1. SbS2 [P2_1, #4], cell parameters taken from AsS2: r2SCAN+D3(BJ) highest zone-centre vibration of the computed cell 501.3 cm⁻¹
2. Sr2Cu3AgTe4 [C222, #21]: HSE06 highest zone-centre vibration of the computed cell 145.6 cm⁻¹
3. Hf2PdPt5 [I4/mmm, #139]: HSE06 highest zone-centre vibration of the computed cell 204.2 cm⁻¹, energy of mixing from HfPd3 and HfPt3 in the Pm-3m structure -14.33 meV/atom
4. K3MgCoBiO6 [C2, #5]: HSE06 highest zone-centre vibration of the computed cell 560.9 cm⁻¹, largest spin moment on one atom 2.720 μB, energy of mixing from K3Mg2BiO6 and K3Co2BiO6 in the C2/m structure -1.300 meV/atom
5. Fr2RbBiH3F3 [Fmm2, #42]: HSE06 highest zone-centre vibration of the computed cell 1378 cm⁻¹
6. RbLi2Bi [Pmmn], on the lattice of CsLi2Bi: HSE06 highest zone-centre vibration of the computed cell 363.8 cm⁻¹
7. RbKSSe [P3m1, #156]: HSE06 highest zone-centre vibration of the computed cell 373.9 cm⁻¹
8. MgVO2 [C2/m, #12], uniaxial strain ∥ [100]: +2%: r2SCAN highest zone-centre vibration of the computed cell 564.0 cm⁻¹, largest spin moment on one atom 2.301 μB, energy relative to the unstrained cell 3.036 meV/atom, uniaxial stress, positive in tension 5.032 GPa
9. ScInAlGaN4 [Cm, #8]: HSE12s highest zone-centre vibration of the computed cell 715.4 cm⁻¹
10. BaPdSi2Ge [Fmm2, #42]: PET-OMat-S (machine-learned potential) highest zone-centre vibration of the computed cell 315.8 cm⁻¹, energy of mixing from BaPdSi3 and BaPdGe3 in the I4mm structure 3.067 meV/atom
11. NiO [R-3m, #166], uniaxial strain ∥ [1-100]: -1%: PBEsol highest zone-centre vibration of the computed cell 431.5 cm⁻¹, largest spin moment on one atom 1.303 μB, energy relative to the unstrained cell 0.477 meV/atom, uniaxial stress, positive in tension -1.739 GPa [measured: unstrained NiO (rhombohedral, R-3m): ordered moment = 2 μB (for Ni, neutron diffraction)]
12. Fe3Ni2 [I4/mmm, #139]: PET-OMat-S (machine-learned potential) highest zone-centre vibration of the computed cell 297.5 cm⁻¹
13. MgNiO2 [Pmmm, #47], uniaxial strain ∥ [001]: -4.5%: PBEsol highest zone-centre vibration of the computed cell 657.9 cm⁻¹, largest spin moment on one atom 1.258 μB, energy relative to the unstrained cell 21.43 meV/atom, uniaxial stress, positive in tension -18.17 GPa